Computed values

| compound | space group | system | functional | result |
|---|---|---|---|---|
| trigonal ordered Mg₀.₅Zn₀.₅Se₀.₅S₀.₅ | P3m1, No. 156 | Sb-for-S substitution | the study of a defect (r²SCAN, against HSE06's band edges) | ΔEf of the defect at midgap under optimal growth conditions for its formation 2.17 eV |
| Ir3Si5 | P21/c | interstitial Na | the study of a defect (r²SCAN, against HSE06's band edges) | ΔEf of the defect at midgap under optimal growth conditions for its formation 2.64 eV; midgap interstitial formation energy E_form relative to the elemental phase 2.64 eV |
| h-boron nitride | - | Co-for-B substitution | the study of a defect (r²SCAN+rVV10, against HSE06's band edges) | ΔEf of the defect at midgap under optimal growth conditions for its formation 4.78 eV |
| orthorhombic MgHg₂S₃ | Imm2, No. 44 | S self-interstitial | the study of a defect (r²SCAN+rVV10, against HSE06's band edges) | ΔEf of the defect at midgap under optimal growth conditions for its formation 1.08 eV; midgap interstitial formation energy E_form relative to the elemental phase 1.06 eV |
| monoclinic Hg₂ZnSe₃ | Cc, No. 9 | Se self-interstitial | the study of a defect (r²SCAN+rVV10, against HSE06's band edges) | ΔEf of the defect at midgap under optimal growth conditions for its formation 1.57 eV; midgap interstitial formation energy E_form relative to the elemental phase 1.57 eV |
| Ca2Bi10O17 | P1 | interstitial P | the study of a defect (r²SCAN+rVV10, against HSE06's band edges) | ΔEf of the defect at midgap under optimal growth conditions for its formation 3.54 eV; midgap interstitial formation energy E_form relative to the elemental phase -1.64 eV |
| orthorhombic BaIn₂Se₄ | Fddd, No. 70 | Fe-for-In substitution | the study of a defect (r²SCAN+rVV10, against HSE06's band edges) | ΔEf of the defect at midgap under optimal growth conditions for its formation 0.36 eV |
| orthorhombic MgSnAsP | I2₁2₁2₁, No. 24 | Na-for-Mg substitution | the study of a defect (r²SCAN+rVV10, against HSE06's band edges) | ΔEf of the defect at midgap under optimal growth conditions for its formation 1.49 eV |
| pseudowollastonite-type SrGeO3 | C2/c | interstitial Al | the study of a defect (r²SCAN, against HSE06's band edges) | ΔEf of the defect at midgap under optimal growth conditions for its formation 0.90 eV; midgap interstitial formation energy E_form relative to the elemental phase -3.13 eV |
| cubic ordered Sr₀.₇₅Ca₀.₂₅O | Pm-3m, No. 221 | Ca self-interstitial | the study of a defect (r²SCAN, against HSE06's band edges, with one trapped carrier's self-interaction removed) | ΔEf of the defect at midgap under optimal growth conditions for its formation 2.21 eV; midgap interstitial formation energy E_form relative to the elemental phase 1.72 eV |
| Pr2NBr2Cl | Ibam | interstitial H | the study of a defect (r²SCAN+rVV10, against HSE06's band edges) | ΔEf of the defect at midgap under optimal growth conditions for its formation 0.69 eV |
| trigonal ordered CdTe₀.₂Se₀.₈ | P3m1, No. 156 | P at an interstitial site | the study of a defect (r²SCAN+rVV10, against HSE06's band edges) | ΔEf of the defect at midgap under optimal growth conditions for its formation 2.36 eV; midgap interstitial formation energy E_form relative to the elemental phase 2.36 eV |
| tetragonal Ga₂BiP | I-42d, No. 122 | Mg at an interstitial site | the study of a defect (r²SCAN+rVV10, against HSE06's band edges) | ΔEf of the defect at midgap under optimal growth conditions for its formation 1.58 eV; midgap interstitial formation energy E_form relative to the elemental phase 0.92 eV |
| orthorhombic tritantalum pentanitride | - | Mg at an interstitial site | the study of a defect (r²SCAN, against HSE06's band edges) | ΔEf of the defect at midgap under optimal growth conditions for its formation -0.53 eV; midgap interstitial formation energy E_form relative to the elemental phase -2.50 eV |
| ZnHfN2 | P3m1 | interstitial Ag | the study of a defect (r²SCAN, against HSE06's band edges) | ΔEf of the defect at midgap under optimal growth conditions for its formation 3.30 eV; midgap interstitial formation energy E_form relative to the elemental phase 3.11 eV |
| dolomite-type SrSn(BO3)2 | R-3 | interstitial Se | the study of a defect (r²SCAN, against HSE06's band edges) | ΔEf of the defect at midgap under optimal growth conditions for its formation 4.31 eV; midgap interstitial formation energy E_form relative to the elemental phase 4.31 eV |
| 2H-carborundum | - | Ir-for-Si substitution | the study of a defect (r²SCAN, against HSE06's band edges) | ΔEf of the defect at midgap under optimal growth conditions for its formation 4.83 eV |
| orthorhombic SrHgSiSe₄ | Ama2, No. 40 | As-for-Se substitution | the study of a defect (r²SCAN+rVV10, against HSE06's band edges, with one trapped carrier's self-interaction removed) | ΔEf of the defect at midgap under optimal growth conditions for its formation 0.72 eV |
| tetragonal ordered Ba₀.₂₅Sr₀.₇₅TiO₃ | I4mm, No. 107 | Cu at an interstitial site | the study of a defect (r²SCAN, against HSE06's band edges) | ΔEf of the defect at midgap under optimal growth conditions for its formation 2.13 eV; midgap interstitial formation energy E_form relative to the elemental phase 2.13 eV |
| orthorhombic Ba₃SiS₅ | Pnma, No. 62 | K-for-Ba substitution | the study of a defect (r²SCAN+rVV10, against HSE06's band edges, with one trapped carrier's self-interaction removed) | ΔEf of the defect at midgap under optimal growth conditions for its formation -0.68 eV |
| monoclinic LiTa₃O₈ | P2₁/c, No. 14 | Tc-for-Ta substitution | the study of a defect (r²SCAN, against HSE06's band edges) | ΔEf of the defect at midgap under optimal growth conditions for its formation 0.65 eV |
| rhombohedral ordered Mg₀.₈Zn₀.₂Se | R3m, No. 160 | Pb-for-Se substitution | the study of a defect (r²SCAN+rVV10, against HSE06's band edges) | ΔEf of the defect at midgap under optimal growth conditions for its formation 3.40 eV |
| tetragonal ordered CdGe₀.₅Si₀.₅P₂ | I-4, No. 82 | Co at an interstitial site | the study of a defect (r²SCAN, against HSE06's band edges) | ΔEf of the defect at midgap under optimal growth conditions for its formation 2.79 eV; midgap interstitial formation energy E_form relative to the elemental phase 1.72 eV |
| orthorhombic CdBe₂Se₃ | Fdd2, No. 43 | Cl at an interstitial site | the study of a defect (r²SCAN, against HSE06's band edges, with one trapped carrier's self-interaction removed) | ΔEf of the defect at midgap under optimal growth conditions for its formation 2.62 eV; midgap interstitial formation energy E_form relative to the elemental phase 1.08 eV |
| La2O2(O2) | C2/m | interstitial Li | the study of a defect (r²SCAN, against HSE06's band edges) | ΔEf of the defect at midgap under optimal growth conditions for its formation 1.07 eV; midgap interstitial formation energy E_form relative to the elemental phase -1.69 eV |
| perovskite YGaO3 | Pnma | interstitial Ag | the study of a defect (r²SCAN, against HSE06's band edges) | ΔEf of the defect at midgap under optimal growth conditions for its formation 6.41 eV; midgap interstitial formation energy E_form relative to the elemental phase 6.41 eV |
| orthorhombic ordered Sn₀.₇₅Ge₀.₂₅O₂ | Immm, No. 71 | H at an interstitial site | the study of a defect (r²SCAN, against HSE06's band edges) | ΔEf of the defect at midgap under optimal growth conditions for its formation -0.41 eV |
| wurtzite InAs | P63mc | interstitial K | the study of a defect (r²SCAN+rVV10, against HSE06's band edges) | ΔEf of the defect at midgap under optimal growth conditions for its formation 0.97 eV; midgap interstitial formation energy E_form relative to the elemental phase -0.03 eV |
| MgZn2Te3 | Cc | interstitial Au | the study of a defect (r²SCAN+rVV10, against HSE06's band edges) | ΔEf of the defect at midgap under optimal growth conditions for its formation 1.68 eV; midgap interstitial formation energy E_form relative to the elemental phase 1.68 eV |
| layered perovskite calcium pyroniobate | P2₁, No. 4 | Ag-for-Ca substitution | the study of a defect (r²SCAN, against HSE06's band edges) | ΔEf of the defect at midgap under optimal growth conditions for its formation 1.40 eV |
| monoclinic Pb₂Ti₃O₈ | C2/m, No. 12 | Y-for-Ti substitution | the study of a defect (r²SCAN+rVV10, against HSE06's band edges) | ΔEf of the defect at midgap under optimal growth conditions for its formation 0.67 eV; mid-gap defect formation energy minimised over sites and allowed chemical potentials 0.67 eV |
| cubic MgSc₂O₄ | Fd-3m, No. 227 | H at an interstitial site | the study of a defect (r²SCAN, against HSE06's band edges) | ΔEf of the defect at midgap under optimal growth conditions for its formation 1.12 eV |